DFT results

Within r2SCAN, AgCuPt2 (space group R-3m, No. 166) is found to have a 11 component of the elastic stiffness tensor in Voigt notation of 338 GPa, a 12 component of the elastic stiffness tensor in Voigt notation of 141 GPa, a 13 component of the elastic stiffness tensor in Voigt notation of 130 GPa, a 33 component of the elastic stiffness tensor in Voigt notation of 294 GPa, a 44 component of the elastic stiffness tensor in Voigt notation of 43.0 GPa and a 14 component of the elastic stiffness tensor in Voigt notation of 18.1 GPa.